Calculated properties

ordered Hf0.5Zr0.5O2 (P21/c); B3LYP; theoretical energy band gap 5.70 eV